Crystal & Space group & System & Functional & Remark & Surface energy σ [J m-2] \\
\hline
hafnium oxysulfide(001) slab & P213 & d_slab = 5.6 Å & DFT (LDA) & - & 1.6 \\
2H-gallium(III) antimonide(11-20) slab & - & d_slab = 12.8 Å & DFT-r2SCAN & - & 0.5 \\
Ga2AlSb3(100) slab & Imm2 & d_slab = 6.5 Å & PET-OMAD-S (machine-learned potential) & - & 0.6 \\
B19 MoIr & Pmma & (001) surface, 19.2 Å film & DFT-PBEsol & - & 2.8 \\
VMoN2(11-20) slab & P63/mmc & d_slab = 6.9 Å & AM05 & doubtful: it includes the strain energy of another functional's geometry & 2.8 \\
zirconium disilicide(001) slab & Cmcm & d_slab = 3.7 Å & PET-OMAD-S (machine-learned potential) & - & 1.7 \\
AlB2-type TiB2 & P6/mmm & (11-20) surface, 10.6 Å film & PET-OMAD-S (machine-learned potential) & - & 4.0 \\
c-boron nitride(110) slab & - & d_slab = 6.4 Å & DFT-PBE & - & 2.8 \\